DFT results

crystal	symmetry	theory	result
Na₃SmDy₂Se₆	C2/m, monoclinic	r²SCAN+rVV10	a-axis hole effective mass 0.62 m₀; b-axis hole effective mass 0.62 m₀; out-of-plane hole effective mass (⊥ ab) 2.2 m₀
ZrNb₃Mn₈	Cm, monoclinic	r2SCAN meta-GGA	stiffness matrix element C46 -3.3 GPa
Ti2V3Al2	C2/m	r2SCAN meta-GGA	distance between nearest vanadium atoms 2.54 Å; first-neighbor distance r(Ti–V) 2.66 Å; first-neighbor distance r(V–Al) 2.73 Å
Rb₂Pt(CO₃)₂	C2/m, monoclinic	r2SCAN meta-GGA	b-axis hole effective mass 1.1 m₀